DFT results

Within r²SCAN+rVV10, the reaction Se-Se + H2 → Se-H + H-Se of one molecule with one Se-Se bond in amorphous As2Se3 network (at one 2.37 Å bond picked for a low product, with the attacked Se bonded to 1 Se and 1 As, and the leaving Se to 1 Se and 1 As at an angle of 97° to the bond, in the product) (remark: a learned potential made the glass) is found to have a Se–Se distance between the attacked center and the leaving atom of 4.27 angstrom, a d(Se–H) between the attacked atom and the attacking atom from the molecule of 1.48 angstrom, a H(attacking)–H(transferred) distance of 3.37 angstrom and a distance between the leaving-group selenium and the transferring hydrogen of 1.48 angstrom. The reaction Se-Se + H2S → Se-SH + H-Se of one molecule with one Se-Se bond in amorphous GeSe2 network (at one 2.34 Å bond picked for a low transition state and for a low product, with the attacked Se bonded to 1 Se and 1 Ge, and the leaving Se to 1 Se and 1 Ge at an angle of 101° to the bond, with the molecule beside it, before it reacts) was studied in r²SCAN+rVV10 (remark: a learned potential made the glass), where its Se–Se distance between the attacked center and the leaving atom equals 2.37 angstrom, its interatomic distance from the attacked Se center to the S of the reacting molecule equals 3.08 angstrom, its distance d(S–H) between the molecule's S and the H being transferred equals 1.34 angstrom and its distance between the leaving-group selenium and the transferring hydrogen equals 5.45 angstrom.